diamond cubic Si in Fd-3m, (001) surface, 5.4 Å film, hydrogen-capped by DFT (PBEsol) → slab thickness between the outermost non-H nuclei 4.021 Å, closest contact distance among atoms other than hydrogen 2.338 Å
hexagonal-diamond Ge(0001) slab in P6_3/mmc, 16.5 Å slab, dangling bonds saturated with H by DFT (r2SCAN) → slab thickness between the outermost non-H nuclei 13.94 Å, closest contact distance among atoms other than hydrogen 2.439 Å
C in Fd-3m, (110) surface, 8.8 Å film, hydrogen-capped by DFT (r2SCAN) → slab thickness between the outermost non-H nuclei 7.502 Å, closest contact distance among atoms other than hydrogen 1.521 Å
wurtzite GeSi(11-20) slab, 7.9 Å slab, dangling bonds saturated with H by DFT (PBE) → slab thickness between the outermost non-H nuclei 5.864 Å, closest contact distance among atoms other than hydrogen 2.408 Å
GeSi3 in Fmm2, (100) surface, 5.8 Å film, hydrogen-capped by DFT (PBEsol) → slab thickness between the outermost non-H nuclei 3.880 Å, closest contact distance among atoms other than hydrogen 2.333 Å
α-Sn(001) slab, 11.4 Å slab, dangling bonds saturated with H by DFT (PBEsol) → slab thickness between the outermost non-H nuclei 9.661 Å, closest contact distance among atoms other than hydrogen 2.802 Å
Sn2SiGe3 in Cm, (010) surface, 8.4 Å film, hydrogen-capped by DFT (PBEsol) → slab thickness between the outermost non-H nuclei 6.365 Å, closest contact distance among atoms other than hydrogen 2.389 Å
SnSi in Pmma, (100) surface, 4.2 Å film, hydrogen-capped by DFT (PBEsol) → slab thickness between the outermost non-H nuclei 2.302 Å, closest contact distance among atoms other than hydrogen 2.346 Å
2H-SiC in P63mc, (10-10) surface, 5.4 Å film, hydrogen-capped by DFT (r2SCAN) → slab thickness between the outermost non-H nuclei 3.503 Å, closest contact distance among atoms other than hydrogen 1.869 Å
zinc-blende GeSn(110) slab, 6.6 Å slab, dangling bonds saturated with H by DFT (PBE) → slab thickness between the outermost non-H nuclei 4.293 Å, closest contact distance among atoms other than hydrogen 2.659 Å
GeSi2Sn(11-20) slab in P3m1, 8.1 Å slab, dangling bonds saturated with H by DFT (PBEsol) → slab thickness between the outermost non-H nuclei 6.312 Å, closest contact distance among atoms other than hydrogen 2.396 Å
Ge3Sn(11-20) slab in R3m, 4.2 Å slab, dangling bonds saturated with H by DFT (PBE) → slab thickness between the outermost non-H nuclei 2.173 Å, closest contact distance among atoms other than hydrogen 2.463 Å
Ge2Si3Sn(11-20) slab in P3m1, 6.1 Å slab, dangling bonds saturated with H by DFT (PBE) → slab thickness between the outermost non-H nuclei 4.376 Å, closest contact distance among atoms other than hydrogen 2.371 Å
2H-CGe(10-10) slab, 14.0 Å slab, dangling bonds saturated with H by DFT (PBEsol) → slab thickness between the outermost non-H nuclei 12.09 Å, closest contact distance among atoms other than hydrogen 1.968 Å
Ge2SiSn(11-20) slab in P3m1, 8.3 Å slab, dangling bonds saturated with H by DFT (PBE) → slab thickness between the outermost non-H nuclei 6.503 Å, closest contact distance among atoms other than hydrogen 2.431 Å
Ge5Si(010) slab in Imm2, 18.2 Å slab, dangling bonds saturated with H by DFT (PBE) → slab thickness between the outermost non-H nuclei 16.05 Å, closest contact distance among atoms other than hydrogen 2.418 Å